DFT results

wurtzstannite SnZnAg2S4, Sb(S) (site 1 of 3), 1 of 16 replaced by PBEsol → total magnetic moment per cell 1 μ_B, maximum site-projected spin moment 0.157 μ_B
PbZrBa2O6 (P4/mmm, tetragonal), N(O) (next to 2 Pb), 1 of 24 replaced by PBE → total magnetic moment per cell 1 μ_B, maximum site-projected spin moment 0.591 μ_B
AlPO4 (I-4), neutral P vacancy, under -1.5% of biaxial strain in the (001) plane, 48-atom cell by r²SCAN → total magnetic moment per cell 5 μ_B, maximum site-projected spin moment 1.065 μ_B
Sn3Zn2HgP6 (P-4m2, tetragonal), In(Sn) (site 2 of 2), 1 of 6 replaced by PBE (remark: doubtful) → total magnetic moment per cell 0.352 μ_B, maximum site-projected spin moment 0.025 μ_B
GeSi2N4 (Pm, monoclinic), C(N) (site 5 of 8), 1 of 16 replaced by PBEsol → total magnetic moment per cell 1 μ_B, maximum site-projected spin moment 0.360 μ_B
ordered Hg0.5Zn0.5S (P3m1, trigonal), neutral v(Hg) (site 3 of 3), calculated in a cell of 36 atoms by PBE (remark: doubtful) → total magnetic moment per cell 0.119 μ_B, maximum site-projected spin moment 0.030 μ_B
RbVF3 (Pm-3m), Sn substituting for V, 1 in 8 by PBE → total magnetic moment per cell 3 μ_B, maximum site-projected spin moment 3.024 μ_B
sillimanite (Al2SiO5) (Pnma, orthorhombic), P(O) (next to 1 Si), 1 of 20 replaced by PBEsol → total magnetic moment per cell 0.999 μ_B, maximum site-projected spin moment 0.353 μ_B
PtK2Cl4 (P4/mmm, tetragonal), S(Cl), 1 of 16 replaced by PBEsol → total magnetic moment per cell 1 μ_B, maximum site-projected spin moment 0.328 μ_B
HgP4 (P21/c), neutral P-on-Hg antisite, 40-atom cell by LDA → total magnetic moment per cell 0.924 μ_B, maximum site-projected spin moment 0.368 μ_B
ordered Ga0.375Al0.625N (P3m1, trigonal), Pb(Ga) (site 2 of 3), 16.7% Pb doping by WC (remark: doubtful) → total magnetic moment per cell 0.250 μ_B, maximum site-projected spin moment 0.043 μ_B
PdF2-type MgF2, O(F), 1 of 16 replaced by mBJ → total magnetic moment per cell 1 μ_B, maximum site-projected spin moment 0.780 μ_B